[ωB97M-V/SMD//B3LYP-D4] aqueous reaction in which the HO2⁻ anion oxidizes the silicon–germanium bond of the SiGe model cluster Si(GeH3)(OH)F-GeH3, 3 extra explicit H2O, [etchant] = 1 M, multistep oxidation pathway (remark: this method missed its lab check): G_rel of the reactant complex (RC) at 25 °C, with the infinitely separated reactants set to zero = -24.2 kJ/mol, G_rel of the 1st TS (Si–O formation with 2-fold H transfer, 25 °C, separated reactants as reference) = 17.6 kJ/mol, relative Gibbs energy of intermediate 1 (adduct, 25 °C, separated reactants = 0) = -25.9 kJ/mol, Gibbs free energy change ΔG on going from the separated reactants to the second TS (Si–Ge scission) at 25 °C = -18.5 kJ/mol, Gibbs free energy change at 25 °C from the separated reactants to the second intermediate, with the bond broken and a new group bonded to the central atom = -36.0 kJ/mol, Gibbs energy of the third transition state relative to the separated reactants (Ge-O forms, O-O breaks and H transfer, 25 °C) = 9.9 kJ/mol